First-principles data

DFT-PBE run on HfZrTi2Si3Ge (Pm) finished: volume = 16.6 Å³ per atom
RPBE run on TiSnS4 (P2/m), nanosheet, number of layers: 2 (remark: doubtful) finished: work function = 6.14 eV
DFT-HSE06 run on LiCaGaAs2 (P3m1), (11-20)-oriented surface, film 8.3 angstroms in thickness finished: calculated band gap = 1.30 eV
DFT-PBEsol run on Heusler TiFe2Sn (Fm-3m), Al on the Sn site, with 25% aluminum finished: lattice constant a = 5.920 Å, mean distance from the doped site to its 8 nearest neighbours = 2.515 Å, change in volume per atom = -2.381 %
DFT-PBE run on TaNbN2 (Imm2), (100) surface, 4.4 Å film finished: work function = 4.01 eV
DFT-PBE run on wurtzite AlAs (P63mc), (11-20) surface, 6.0 Å film finished: electron affinity = 4.35 eV [expt.: AlAs (zincblende, F-43m): electron affinity 3.5 eV (298 K)]
MS2 run on VTaTe4 (P2/m), nanosheet, number of layers: 2 finished: work function = 4.72 eV
RPBE run on HfZr2TiN4 (P4/mmm), W on the Zr site, with 12.5% tungsten finished: density of states within about 0.4 eV of the Fermi level = 0.379 states/eV per atom
PET-OMat-S (machine-learned potential) run on orthorhombic platinum monosilicide, (001)-oriented surface, film 14.8 angstroms in thickness finished: surface energy = 1.39 J/m²
DFT (LDA) run on ScGa (Pm-3m), (110)-oriented surface, film 4.7 angstroms in thickness finished: work function = 3.84 eV
DFT (LDA) run on AgInSn (P3m1), (11-20)-oriented surface, film 8.4 angstroms in thickness (remark: doubtful: it includes the strain energy of another functional's geometry) finished: surface energy = 0.50 J/m²
DFT-PBEsol run on L21 CrFe2Al, (110)-oriented surface, film 5.9 angstroms in thickness (remark: doubtful) finished: work function = 4.96 eV
DFT-HSE06 run on TiPtSi (Pnma), (010)-oriented surface, film 3.8 angstroms in thickness finished: calculated band gap = 0.22 eV
DFT-PBE run on zinc-blende SiGe (F-43m), neutral Ge-on-Si antisite, 32-atom cell, Si-rich (remark: doubtful: it includes the strain energy of another functional's geometry) finished: formation energy = -0.07 eV
r2SCAN+SOC run on HfZrN (Pmn21), (100) surface, 4.9 Å film finished: work function = 3.46 eV
DFT-PBEsol run on LaPtGe (I41md), (110) surface, 7.5 Å film finished: surface energy = 1.15 J/m²
DFT-r2SCAN run on In2AlP2Sb (I-4m2), Pb on the In site, on 1 of 10 sublattice sites (remark: doubtful) finished: substitution energy = 1.38 eV
DFT-PBEsol run on InGaAlP3 (P3m1), (11-20)-oriented surface, film 7.9 angstroms in thickness finished: electron affinity = 4.19 eV
HSE03 run on Mg2Cd2SSeTe2 (Pmm2) finished: calculated band gap = 1.86 eV
revPBE run on rutile vanadium(IV) oxide (P42/mnm) finished: density of states within about 0.2 eV of the Fermi level = 0.802 states/eV per atom
DFT-PBEsol run on IrNiGe2 (P21/m), (010) surface, 7.2 Å film finished: mean distance to the nearest neighbour = 2.363 Å, distance between the film's outermost nuclei = 5.546 Å, shortest distance between two atoms = 2.332 Å
DFT-PBE run on TaWS4, vanadium on the Ta site in a sheet, on 1 of 6 sublattice sites finished: density of states within about 0.4 eV of the Fermi level = 0.394 states/eV per atom
PET-OMAD-S (machine-learned potential) run on Si2CGe (Pm), neutral Ge vacancy (site 2 of 2), 32-atom cell, from the pure elements finished: formation energy = 2.96 eV
PBE+rVV10L run on Al5In3P6As2 (C2) (remark: doubtful: it includes the strain energy of another functional's geometry) finished: energy of mixing from In4P3As and Al4P3As in the I212121 structure = 12.97 meV/atom